{"formula": "HfOS", "sg": "P4/nmm", "xc": "r2SCAN", "optical dielectric constant calculated with r2SCAN": 8.34}
{"formula": "cubic Zr₄Rh₂N", "sg": "Fd-3m, no. 227", "xc": "PBEsol", "average volume per atom [Å³ per atom]": 16.5}